Simulation summary

- W2MoSi6 [C222], Nb substituting for Mo, 1 in 4: PBE (remark: doubtful: it includes the strain energy of another functional's geometry) substitution energy E_sub -0.37 eV